Computed values

formula  symmetry  system  method  remark  result
wurtzite gallium nitride  -  complex formed by beryllium incorporated on the gallium sublattice and the gallium vacancy, charge -1, spin 3/2, about C1 symmetry, nucleus: Ga with 4 N at 1.93 to 1.97 Å, 1.93 Å from the atom with the most spin  PBEsol on HSE06 geometries  the isotropic part lacks core polarization  gallium-69 contact hyperfine constant -35.2 MHz; Ga-69 dipolar hyperfine constant A_dip (A∥ = A_iso + 2A_dip) 1.38 MHz
gaseous Ge(vinyl)2  -  name: divinylgermanium  G0W0@ωB97X-D3(BJ)//ωB97X-D3(BJ)  -  ionisation energy of occupied level 7, counted from the highest, degenerate levels grouped 15.1 eV; ionisation energy of occupied level 8, counted from the highest, degenerate levels grouped 15.8 eV; ionisation energy of occupied level 9, counted from the highest, degenerate levels grouped 16.7 eV; ionisation energy of occupied level 10, counted from the highest, degenerate levels grouped 18.6 eV; ionisation energy of occupied level 11, counted from the highest, degenerate levels grouped 19.4 eV
a-InGaZnO (In:Ga:Zn = 2:3:1)  -  O atom (bonded to 1 In, 2 Ga and 1 Zn; 2.90 Å from the defect) at interstitial H (charge -1; as H on metal; nearest metals In at 1.8 Å, In at 2.1 Å, Ga at 2.7 Å, Ga at 2.8 Å and In at 3.2 Å)  r2SCAN  not checked against measurements; a learned potential made the glass; the structure isn't a minimum in HSE06; usually not the lowest form at this charge; includes a lasting rearrangement of the glass; without the cell's charged background, about 0.2 eV higher per unit of positive charge; with the core hole its sign may differ  initial-state contribution to the O 1s binding energy shift from the average over O atoms in the defect-free film 0.66 eV; O 1s binding energy shift in the initial-state approximation, relative to the same atom without the defect -0.01 eV
monoclinic hafnium oxide  P21/c  complex formed by magnesium incorporated on the hafnium sublattice and tungsten incorporated on the hafnium sublattice, charge -2, spin 1, about C1 symmetry  DD-PBE0 on HSE06 geometries  -  total spin population on the Hf atoms 0.07 electrons; total spin population on the Mg atoms 0.00 electrons; total spin population on the O atoms 0.44 electrons; total spin population on the W atoms 1.49 electrons